First-principles data

Formula  Method  Remark  Result
hydrogen loss from adsorbed SiHBr (SiHBr* → SiBr* + H*) on the Si/Ti-terminated C54-TiSi$_2$(131) slab with bulk axes a < b < c  rev-vdW-DF2  further bonds break past the saddle  Si–H distance in the transition state, breaking bond 2.20 Å; absolute value of the transition-state imaginary frequency, frozen slab 523 cm⁻¹; net Bader charge on the adsorbate in the activated complex -0.74 e; change in forward activation energy on including zero-point energy -0.08 eV
elementary step SiH$_4$* + Cl* → SiH$_3$* + HCl* on Co/Si-terminated CoSi(100)  rev-vdW-DF2  -  Si–H distance in the transition state, breaking bond 2.12 Å; transition-state H–Cl distance for the bond being formed 1.43 Å; absolute value of the transition-state imaginary frequency, frozen slab 57 cm⁻¹; net Bader charge on the adsorbate in the activated complex -0.22 e; change in forward activation energy on including zero-point energy -0.05 eV
SiHI(ads) → SiI(ads) + H(ads) on NiSi(111) with mixed Ni/Si termination  rev-vdW-DF2  the saddle has no imaginary mode on a rigid slab  Si–H distance in the transition state, breaking bond 1.67 Å; net Bader charge on the adsorbate in the activated complex -0.20 e; change in forward activation energy on including zero-point energy -0.06 eV